First-principles data

a-HfO<sub>2</sub> (6.7 OH/nm²), surface Hf atom (bonded to 6 O, and to S of the adsorbate; 3.3 Å below the adsorbate-free surface's top heavy atom) beside intact adsorbed MeSH, coverage 0.84 per nm² by PBEsol ΔSCF on r2SCAN+rVV10 geometries (remark: its lab check passed, but had no case like this; one small patch, and a learned potential made the glass; its calibration, in a metal, may not carry over; less sure for a transition metal in a compound) -> Hf 4f7/2 binding energy (referenced to the vacuum level of the adsorbate-free surface, calibrated to one measured line) 20.37 eV